Within r2SCAN, the (100) surface plane of tetragonal LaGa3Al (#107) (film thickness 11.2 Å) is found to have a mean distance to the nearest neighbour of 2.719 Å, a distance between the film's outermost nuclei of 9.323 Å and a shortest distance between two atoms of 2.496 Å.

Within r2SCAN, the (010) surface plane of monoclinic Ni3AgSn2Bi (#8) (film thickness 6.3 Å) is found to have a mean distance to the nearest neighbour of 2.547 Å, a distance between the film's outermost nuclei of 4.359 Å and a shortest distance between two atoms of 2.451 Å.

Within r2SCAN, the (11-20) surface of Ti4InSbN2 (P-6m2) (7.9 Å film) is found to have a mean distance to the nearest neighbour of 2.235 Å, a distance between the film's outermost nuclei of 7.495 Å and a shortest distance between two atoms of 1.972 Å.

The (110) surface plane of cubic ZrAuGa (#216) (film thickness 13.2 Å) was studied in r2SCAN, where its mean distance to the nearest neighbour equals 2.670 Å, its distance between the film's outermost nuclei equals 11.11 Å and its shortest distance between two atoms equals 2.607 Å.

A freestanding sheet of rhombohedral HfSn2S3Se3 (#146) (1L) was studied in HSE06+D3, where its mean distance to the nearest neighbour equals 2.578 Å, its height between the outermost atoms equals 2.993 Å and its lattice constant a equals 6.461 Å.

Within HSE06, the (100) surface plane of tetragonal Cs2UO4 (#139) (film thickness 6.6 Å) is found to have a mean distance to the nearest neighbour of 2.275 Å, a distance between the film's outermost nuclei of 4.468 Å and a shortest distance between two atoms of 1.819 Å.

Within PBEsol, the (101) surface plane of tetragonal CaLaCo4As4 (#123) (film thickness 7.4 Å) is found to have a mean distance to the nearest neighbour of 2.397 Å, a distance between the film's outermost nuclei of 6.443 Å and a shortest distance between two atoms of 2.212 Å.

Within r2SCAN, the (11-20) surface plane of trigonal ordered Ga0.75Al0.25As (#156) (film thickness 8.0 Å) is found to have a mean distance to the nearest neighbour of 2.422 Å, a distance between the film's outermost nuclei of 6.439 Å and a shortest distance between two atoms of 2.398 Å.